tetragonal ReAlSi in I4₁/amd, no. 141 / r²SCAN / calculated band gap 0.4 eV
monoclinic Na₂ZnGeO₄ in Pc, no. 7 / r²SCAN / density 3.89 g/cm³ / energy above competing phases -20 meV/atom / cohesive energy 4.25 eV/atom
rutile TiO₂, element: Ti / PBEsol+U+V / mean U by linear response 6.27 eV / mean V to the ligands by linear response 1.36 eV / d share of the valence-band top by PBEsol+U+V 3 %
monoclinic TlYO₂Br₂ in P2₁/m, no. 11 / r2SCAN+rVV10 / energy above competing phases 69 meV/atom